{"formula": "orthorhombic Sr2CeO4", "sg": "Pbam", "xc": "derived from the RPA on formation and cohesion (on PBEsol's orbitals)", "RPA formation energy per O atom [eV]": -5.74}